MgPdAg4Zn4 (space group R-3m) by DFT (r2SCAN) -> energy of formation -0.2 eV per atom
RaCaSbH (space group P4/nmm) by r2SCAN+rVV10 -> density 5.65 g/cm³, energy above competing phases 19 meV/atom, cohesive energy 3.25 eV/atom